clean W(110), reaction Si2Cl6 → Si(SiCl3)Cl2* + Cl* at a full inhibitor layer of (dimethylamino)trimethylsilane (bound by SiMe3(NMe2) → SiC5H14N* + ½ H2; 2.0 per nm²), less one molecule per cell,, 1.48 nm² cell by r2SCAN+rVV10 (remark: an unconfirmed saddle; other bonds change too) → transition-state Bader charge of the reacting W atom 0.10 e, transition-state Bader charge of the reacting Si atom 0.92 e, transition-state Bader charge of the reacting Cl atom -0.74 e